DFT results

formula, space group, system, method, remark, result
monoclinic LuCCl, "C2/m, No. 12", -, r²SCAN+rVV10, -, density 6.71 g/cm³; energy above competing phases 91 meV/atom; cohesive energy 6.01 eV/atom; states at Fermi level 0.21 per eV per atom
LiCaH3, Pnma, -, r2SCAN meta-GGA, -, energy of formation -0.57 eV/atom
rhombohedral Nb2NiAgSe6, "R3m, No. 160", -, r²SCAN+rVV10, -, volume 20.3 Å³/atom
tetragonal PbAu2U, "P4/mmm, No. 123", -, r2SCAN meta-GGA, -, calculated band gap 0.00 eV
Cd3TeO6, P21/c, -, HSE06 hybrid DFT, -, calculated band gap 2.38 eV
tetragonal Rh2LaGe2, "I4/mmm, No. 139", -, r2SCAN meta-GGA, -, volume 18.7 Å³/atom
B-type CoSi2 contact to 3 × 10²⁰ cm⁻³ doped Si with 1/3 monolayer of As in atomic plane 2, -, -, DFT (PBEsol), -, work of separation 3.02 J/m²
Rh3Ge7, Im-3m, compare: mixture, DFT (PBEsol), -, volume in PBEsol 16.13 Å³ per atom; formation energy in PBEsol -0.380 eV per atom
"Au/Pd(100) (ε = +2%, T = 350 K, F = 0.1 ML/s)", -, -, PBE hop and exchange barriers with kinetic Monte Carlo, -, atoms swapped into the seed 0.2 %
monoclinic InIO5, "C2/c, No. 15", -, HSE06+D3, -, volume 12.1 Å³/atom
NbN/AlN/GaN heterostructure at +0% strain with a 6-monolayer barrier and In in plane 3 of the channel, -, -, PBE, planes in order from the GaN, sheet density 16.5 10¹²/cm²; mean barrier height 1.63 eV; least buckling of a nitride plane 0.58 Å; depth of the electron gas 5.92 Å; subband splitting 0.935 eV
Pd(100)/MgO/NiO/MgO stack under 1.2% compressive strain, -, -, PBE+U, -, work function 3.51 eV; ordering energy 111 meV; film's stress -29.5 N/m; work of separation 0.678 J/m²